First-principles data

1. amorphous Ga2O3, O atom (bonded to 3 Ga at 1.82 to 1.89 Å), defect-free, quenched sample 8: LAK on r2SCAN geometries (remark: such values missed their lab check; a learned potential made the glass) quadrupole coupling C_Q of ¹⁷O 4.56 MHz
2. amorphous Ga-Zn-O with Ga:Zn = 1:2, O atom (bonded to 2 Ga and 1 Zn; 3.98 Å from the defect) at interstitial H (charge +1; as a hydroxyl; nearest metals Zn at 2.3 Å, Zn at 2.4 Å, Ga at 2.5 Å, Zn at 2.5 Å and Zn at 2.5 Å): HSE06 on r2SCAN geometries (remark: such values missed their lab check; a learned potential made the glass) quadrupole coupling C_Q of ¹⁷O 6.00 MHz
3. amorphous Ga-Zn-O with Ga:Zn = 5:1, O atom (bonded to 2 Ga and 1 Zn; 3.43 Å from the defect) at an O vacancy (charge +2; the missing O was bonded to 3 Ga; nearest metals Ga at 2.3 Å, Ga at 2.3 Å, Ga at 2.9 Å, Ga at 3.0 Å and Zn at 3.3 Å): HSE06 on r2SCAN geometries (remark: such values missed their lab check; a learned potential made the glass; includes a lasting rearrangement of the glass) quadrupole coupling C_Q of ¹⁷O 6.16 MHz
4. amorphous In-Zn-O with In:Zn = 2:1, O atom (bonded to 4 In; 2.91 Å from the defect) at an O vacancy (charge +2; the missing O was bonded to 3 In; nearest metals In at 2.0 Å, In at 2.3 Å, Zn at 3.3 Å, In at 3.3 Å and In at 3.6 Å): r2SCAN (remark: such values missed their lab check; a learned potential made the glass; the structure isn't a minimum in HSE06; includes a lasting rearrangement of the glass) quadrupole coupling C_Q of ¹⁷O 2.26 MHz, field-gradient asymmetry η 0.48